HSEsol gives Cu2InGaO4 (C2/m, no. 12) a computed direct gap Eg,dir of 2.130 eV.
DFT (PBE) gives W2MoSi6 (Fmmm) (-0.8% uniaxial strain along [010]) a unit-cell edge length a of 4.567 Å, a b of 7.807 Å, a c-axis length of 13.71 Å, a volumetric mass density of 8.591 g/cm3, a nearest-neighbor distance averaged over all atoms of 2.592 Å and a shortest Si–X distance (X in the first shell) of 2.582 Å.
rev-vdW-DF2 predicts that GeBi2Sb2I2 (R-3m, no. 166) ((0001) plane strained biaxially by -2.4%) has a strain energy of 8.773 meV per atom and a mean in-plane stress σ∥ (positive = tensile) of -1.765 GPa.
r2SCAN meta-GGA predicts that SnO (P63mc, no. 186) (remark: doubtful: it includes the strain energy of another functional's geometry) has a formation enthalpy of -0.78 eV/atom. Experiment gives SnO (P4/nmm) a formation enthalpy of -68.4 kcal/mol (single crystal, 298 K).